A C atom (in a molecule with no bond to the surface; bonded to 2 H and 2 C; one of 2 alike) of intact adsorbed BuOH on β-Si3N4(0001) with 6.0 NH2 and 6.0 NH per nm² (coverage 0.67 per nm²) was studied in r2SCAN+rVV10, where its d_C-H equals 1.10 Å, its minimum bond distance r_min(C–C) equals 1.52 Å, its largest bond length d(C–C) equals 1.53 Å and its vertical position with respect to the top non-H surface atom prior to adsorption equals 3.6 Å. Within r2SCAN+rVV10, a C atom (bonded to H and 2 C; one of 3 alike) of intact adsorbed pyridine on bare h-La₂O₃(0001) (coverage 0.83 per nm²) is found to have a d_C-H of 1.08 Å, a d_C-C of 1.39 Å and a vertical position with respect to the top non-H surface atom prior to adsorption of 2.5 Å. A C atom (bonded to H and 2 C, and to Si of the surface) of intact adsorbed pyridine on bare 4H-SiC(112̄0) (coverage 0.93 per nm²) was studied in r2SCAN+rVV10, where its d_C-H equals 1.09 Å, its minimum bond distance r_min(C–C) equals 1.49 Å, its largest bond length d(C–C) equals 1.56 Å, its carbon–silicon bond distance to the surface equals 1.92 Å and its vertical position with respect to the top non-H surface atom prior to adsorption equals 1.5 Å. A C atom (in C8H13Pt; bonded to H, 2 C and Pt, and to Ta of the surface) of reacted Pt(MeCp)Me3 (split into C8H13Pt (on Ta) and CH3 (on Ta)) on pristine tantalum (110) substrate (coverage 0.81 per nm²) was studied in r2SCAN+rVV10 (remark: other products may be lower), where its d_C-H equals 1.09 Å, its minimum bond distance r_min(C–C) equals 1.47 Å, its largest bond length d(C–C) equals 1.51 Å, its d_C-Pt equals 2.14 Å, its carbon–tantalum bond distance to the surface equals 2.83 Å and its vertical position with respect to the top non-H surface atom prior to adsorption equals 2.8 Å.